Computed values

At the r²SCAN level, MgPd₃H in Pm3̄m (element: H) shows a hull distance of the fully H-depleted structure of 8 meV per atom.

According to r²SCAN, Pd₃H₂ in P3̄m1 (element: H) has a hull distance of the fully H-depleted structure of 1 meV per atom.

According to r²SCAN, Na₂CdH₄ in Fddd (element: H) has a hull distance of the fully H-depleted structure of 7 meV per atom.

According to r²SCAN, La4Al5Si3H4 in Pmm2 (element: H) has a hull distance of the fully H-depleted structure of 3 meV per atom.

At the r²SCAN level, SrPdH₃ in Pm3̄m (element: H) shows a hull distance of the fully H-depleted structure of 73 meV per atom.